zinc-blende GaAs, +1% (110) biaxial strain by TASK -> hole mass (harmonic mean over directions) 0.149 m_e; vs measured: unstrained GaAs (F-43m): hole mass = 0.47 m_e (averaged mass)
tetragonal MgHfO3 (magnesium hafnium oxide) (P4mm, #99) by DFT (r2SCAN) (remark: doubtful) -> hole mass (harmonic mean over directions) 1.776 m_e
tetragonal ZrSiO4 (P4/nbm, #125), under +1.5% shear between [100] and [001] by DFT (r2SCAN) -> hole mass (harmonic mean over directions) 1.908 m_e, energy relative to the unstrained cell 0.861 meV/atom, shear stress 1.852 GPa
monoclinic ordered GaP0.6As0.4 (Cm, #8) by PBE+D3(BJ) -> hole mass (harmonic mean over directions) 0.169 m_e